| Crystal | Space group | System | Functional | Remark | Total magnetic moment per atom [μ_B/atom] |
|---|---|---|---|---|---|
| NiPt5Zn4 | P4/mmm | - | BEEF-vdW | - | 0.1 |
| CoMn3NiPt | P4mm | - | DFT (LDA) | - | 2.2 |
| Fe4O13Sb5 | P-1 | in the Fe4As5O13 lattice | DFT-HSE06 | - | 0.9 |
| Cs2NaTiCl6 | Fm-3m | at 1.5 GPa | SOGGA11 | - | 0.1 |
| Ni2Ru3 | R-3m | - | DFT (LDA) | - | 0.1 |
| Au4CoRu4 | I4/mmm | -3.6% biaxial strain parallel to (100) | optB88-vdW | - | 0.3 |
| Co3Ir | Imm2 | +1.6% biaxial strain parallel to (001) | OFR2 | - | 1.3 |
| MoCo3 | P-6m2 | - | HSE12s | - | 1.6 |
| MnNiPt6 | I4/mmm | - | DFT-r2SCAN | - | 0.8 |
| NbWCo6 | P-3m1 | on the lattice of NbWIr6 | DFT-PBEsol | - | 0.4 |
| S2Se4Ti2V | P3m1 | in the TaTi2S2Se4 lattice | DFT (LDA) | - | 0.1 |
| CrPt5 | P4/mmm | +1% biaxial strain parallel to (001), zero out-of-plane strain | vdW-DF2 | doubtful | 0.4 |